Calculated properties

With HISS, we obtain for N_O near the a-HfO2/a-InGaZn4O7 interface (1.7 Å from interface 2 in a-HfO2, coordinated by 3 Hf) (remark: one site in one model; shallow levels aren't counted; includes a wider rearrangement of the stack; a more oxidized form may be more stable) a lowest-formation-energy charge state with the Fermi level at the valence band edge of amorphous InGaZn4O7 of 5 e and a stable charge q with the Fermi energy at the amorphous InGaZn4O7 conduction-band edge of -1 e.

With TASK, we obtain for oxygen vacancy with incorporated nitrogen near the interface between amorphous Al2O3 and the amorphous InGaZn4O7 beneath it (2.2 Å deep in a-InGaZn4O7, measured from interface 1) (remark: one site in one model; shallow levels aren't counted; the defect moves or rebonds away from this site; includes a wider rearrangement of the stack; a more oxidized form may be more stable) a lowest-formation-energy charge state with the Fermi level at the valence band edge of amorphous InGaZn4O7 of 5 e.